Computed values

Compound	Symmetry	System	Functional	Calculated minimum direct energy gap [eV]
SnGe5Se6	Pm	+1% biaxial strain in the (001) plane	hybrid DFT (HSE06)	0.275